First-principles data

When the WSi$_2$(001)/Pca2_1-Hf$_{0.5}$Zr$_{0.5}$O$_2$(001)/WSi$_2$(001) junction in short circuit with Si termination of both electrodes (8 cation planes thick, ordered alloy, tetragonal WSi2 strained to fit the film, abrupt single-domain model, polarization counted from cubic fluorite, at the interface that the polarization points toward) is calculated with r2SCAN+rVV10 (remark: not checked against measurements; the film reconstructed here), the interfacial Hf–Si contact density (Hf in the film, Si in the electrode) is 7.6 per nm², the smallest interatomic separation between film-side Hf and electrode-side Si is 2.71 angstrom, the mean contact distance d(Hf_film–Si_electrode) is 2.90 angstrom, the interfacial Zr–W contact density (Zr in the film, W in the electrode) is 1.9 per nm², the smallest interatomic separation between film-side Zr and electrode-side W is 3.40 angstrom and the mean contact distance d(Zr_film–W_electrode) is 3.40 angstrom.

We ran r2SCAN+rVV10 on a shorted capacitor of polar (Pca21) Hf0.5Zr0.5O2 (001) between Si-ended MoSi2(001) electrodes (8 cation planes thick, ordered alloy, tetragonal MoSi2 strained to fit the film, abrupt single-domain model, polarization counted from cubic fluorite, at the interface that the polarization points toward) (remark: not checked against measurements; the film reconstructed here) and found that its interfacial Hf–Si contact density (Hf in the film, Si in the electrode) is 7.6 per nm², its smallest interatomic separation between film-side Hf and electrode-side Si is 2.72 angstrom, its mean contact distance d(Hf_film–Si_electrode) is 2.91 angstrom, its interfacial Zr–Mo contact density (Zr in the film, Mo in the electrode) is 1.9 per nm², its smallest interatomic separation between film-side Zr and electrode-side Mo is 3.40 angstrom and its mean contact distance d(Zr_film–Mo_electrode) is 3.40 angstrom.

When the CoSi$_2$(001)/Pca2_1-Hf$_{0.5}$Zr$_{0.5}$O$_2$(001)/CoSi$_2$(001) junction in short circuit with Si termination of both electrodes (10 cation planes thick, ordered alloy, fluorite-type CoSi2 strained to fit the film, abrupt single-domain model, polarization counted from cubic fluorite, at the interface that the polarization points away from) is calculated with r2SCAN+rVV10 (remark: not checked against measurements; the electrode is strained by up to 5.1%), the interfacial Hf–Si contact density (Hf in the film, Si in the electrode) is 11.4 per nm², the smallest interatomic separation between film-side Hf and electrode-side Si is 3.20 angstrom and the mean contact distance d(Hf_film–Si_electrode) is 3.32 angstrom.